Simulation summary

AuPd2Sn2Sb (R-3m) (on the lattice of AuIn2Sn2Sb) was studied in HSEsol (remark: doubtful), where its density of states within about 0.2 eV of the Fermi energy equals 0.425 states/eV per atom.